DFT results

At the DFT (r2SCAN) level, an In atom (bonded to 4 O at 2.01 to 2.14 Å) in low-density amorphous InGaZnO4 (5.53 g/cm³) (non-defective cell, melt-quench realization 7) (remark: such values missed their lab check, which had only other elements; a learned potential made the glass) shows a ¹¹⁵In C_Q of 319 MHz and a η (EFG) of 0.65.